DFT results

Ga2ZnIr2Mg [P-3m1]
functional: r2SCAN meta-GGA
resistivity at 300 K: 20 μΩ cm

Ag5La [F-43m]
functional: GGA-PBEsol
resistivity at 300 K: 36 μΩ cm

CaPdGaGe [R3m]
functional: GGA-PBEsol
resistivity at 300 K: 32 μΩ cm

VW2Ta3 [P4/mmm]
functional: r2SCAN meta-GGA
resistivity at 300 K: 14 μΩ cm